PET-MAD-S 1.6 (machine-learned potential) run on AuNa2Rb3Sb2 in R-3m finished: formation enthalpy = -0.60 eV per atom